r2SCAN+rVV10 run on C6H8BaO10S2 in P-1 finished: band gap pressure coefficient = -59.2 meV/GPa, calculated band-gap deformation potential dE_g/d ln V = 2.08 eV, calculated direct-gap volume deformation potential aV = 1.69 eV, incompressibility K = 35.1 GPa
DFT (r2SCAN) run on Mo2FeCo3 in P63/mmc finished: color coordinate L* = 82, CIELAB a* = 0.00, colour coordinate b* = 0.00, chroma C* = 1
DFT (r2SCAN) run on Li8Sb2Po in Immm finished: calculated smallest direct gap = 1.32 eV, calculated energy gap including spin-orbit interaction = 1.07 eV
r2SCAN+rVV10 run on Sr2Au2Sb in C2/m finished: Vzz(Sb) = -16.3 ×10²¹ V/m², quadrupole asymmetry parameter for antimony = 0.49, modulus of the antimony nuclear quadrupole coupling e²Qq/h = 214 MHz, frequency of the uppermost Sb NQR line = 61.4 MHz
DFT (r2SCAN) run on Zr3InN in R-3c finished: real part of the dielectric function at 633 nm = 7.1, optical dielectric constant (imaginary part, 633 nm) = 16
r2SCAN+rVV10 run on C9H17NO3 in P-1 finished: calculated smallest direct gap = 5.01 eV
DFT (r2SCAN) run on ZrNiPdAl5 in I4mm finished: color coordinate L* = 77, CIELAB a* = 2, colour coordinate b* = 3, chroma C* = 4
DFT (r2SCAN) run on Sr2RhGa6 in P-3m1 finished: Rh–Ga nearest-neighbor distance = 2.59 Å, Sr–Ga nearest-neighbor distance = 3.16 Å
DFT (r2SCAN) run on Ni3Pt4Sb in I4/mmm finished: Vzz(Sb) = -1.36 ×10²¹ V/m², quadrupole asymmetry parameter for antimony = 0.00, modulus of the antimony nuclear quadrupole coupling e²Qq/h = 17.8 MHz, frequency of the uppermost Sb NQR line = 5.34 MHz
r2SCAN+rVV10 run on PtAuBi6 in R-3 finished: average Bader volume of Pt = 24.3 Å³, average Bader volume of Au = 26.0 Å³, average Bader volume of Bi = 29.1 Å³
DFT (r2SCAN) run on Ba2PrRuO6 in C2/m finished: Vzz(Ba) = -2.95 ×10²¹ V/m², quadrupole asymmetry parameter for barium = 0.83, modulus of the barium nuclear quadrupole coupling e²Qq/h = 16.9 MHz, frequency of the uppermost Ba NQR line = 9.35 MHz, Vzz(Ru) = 0.27 ×10²¹ V/m², quadrupole asymmetry parameter for ruthenium = 0.27
r2SCAN+rVV10 run on Bi2SbTe3 in P-3m1 (remark: metallic, and in good metals electrons carry most of the heat) finished: bulk/shear modulus ratio = 1.59, longitudinal wave velocity = 2.81 km/s, transverse elastic wave velocity vt = 1.64 km/s, vm = 1.82 km/s, Debye characteristic temperature = 167 K, κL,min = 0.32 W m-1 K-1
DFT (r2SCAN) run on SrBiTaO6 in P-31c finished: electron occupation of the 2p subshell per oxygen atom = 5.0, mean energy of the filled oxygen 2p states measured from the valence band edge = -1.62 eV
DFT (r2SCAN) run on BaCuMnS3 in Cmcm finished: Cu–S nearest-neighbor distance = 2.28 Å, Mn–S nearest-neighbor distance = 2.51 Å, Ba–S nearest-neighbor distance = 3.19 Å
DFT (r2SCAN) run on Hf2NbPd in P4/mmm finished: average Hf Bader charge = 1.01 e, average Nb Bader charge = -0.54 e, average Pd Bader charge = -1.48 e
DFT (r2SCAN) run on Na3TbBi2S6 in C2/m finished: density of states effective mass for electrons = 1.5 m_0, effective conduction band density of states (300 K) = 4.7e+19 cm⁻³, energy of the next conduction band above the lowest one = 0.77 eV, hole effective mass = 0.70 m_0, effective hole mass for density of states calculations = 1.3 m_0, hole effective density of states (Nv) at room temperature = 3.5e+19 cm⁻³